Calculated properties

crystal  system  functional  remark  result
O-site C with added H close to the a-HfO$_{2}$/a-InGaZn$_{4}$O$_{7}$ interface  distance from interface 1 into the amorphous HfO$_{2}$: 0.2 Å  r2SCAN  one site in one model; the glass itself may hold the carrier; the passivant doesn't stay bonded at the defect; includes a wider rearrangement of the stack; an unsure charge correction; the same calculation in HSE06 missed its lab check  +7/+5 trap level above the valence band edge of amorphous InGaZn$_{4}$O$_{7}$ 1.22 eV
interstitial O near the interface of amorphous Al2O3 on amorphous InGaZn4O7  0.7 Å into the amorphous Al2O3 from interface 1, bonded to 1 Al + 3 Zn at charge +1, bonded to 1 Al + 1 Ga + 1 Zn at charge -2  HSE06  one site in one model; a metastable level; the defect moves or rebonds away from this site; not converged with the cell's size; its depth differs with its charge; this method missed its lab check  +1/-1 trap level above the valence band edge of amorphous InGaZn$_{4}$O$_{7}$ 1.23 eV